Computed values

[DFT (r2SCAN)] InAg₄Sn in C2/m: density = 9.435 g/cm³, mean distance to the nearest neighbour = 2.914 Å, lattice constant a = 9.493 Å, lattice constant b = 3.897 Å, lattice constant c = 6.753 Å, β of the conventional cell = 110.4 °